Simulation summary

trigonal MoN$_2$W [P3m1], (0001) plane strained biaxially by +0.5% / PET-MAD-S 1.6 (machine-learned potential) / E$_{strain}$: 0.893 meV/atom / average of the two in-plane principal stresses (tension taken as positive): 2.795 GPa
tetragonal FH$_3$Na$_4$ [P4/mmm], under +2.25% shear between [110] and [001] / DFT-PBEsol / E$_{strain}$: 0.415 meV/atom / τ$_{shear}$: 0.523 GPa
BaSnP2O8 [C2/m], +1.6% uniaxial strain along [001] / DFT-PBEsol / E$_{strain}$: 1.194 meV/atom / uniaxial stress σ (positive in tension): 1.686 GPa
K2SnTe3 [Cmce], -0.75% biaxial strain in the (010) plane / PBE+D3 / E$_{strain}$: 0.450 meV/atom / average of the two in-plane principal stresses (tension taken as positive): -0.264 GPa
orthorhombic Ni$_3$Pd [Cmmm], (100) plane strained biaxially by -3.6% / MEAM (force field) / E$_{strain}$: 34.56 meV/atom / average of the two in-plane principal stresses (tension taken as positive): -12.84 GPa
orthorhombic AsCuPtS$_2$ [Cmc2$_1$], uniaxially strained by -2.4% along [010] / DFT-r2SCAN / E$_{strain}$: 3.894 meV/atom / uniaxial stress σ (positive in tension): -2.992 GPa
zinc-blende CdTe [F-43m], -0.5% uniaxial strain along [111] / DFT-PBE / E$_{strain}$: 0.129 meV/atom / uniaxial stress σ (positive in tension): -0.224 GPa
monoclinic As$_2$GaIn$_2$Sb [Cm], (100) plane strained biaxially by +0.8% / DFT-PBEsol / E$_{strain}$: 1.132 meV/atom / average of the two in-plane principal stresses (tension taken as positive): 0.835 GPa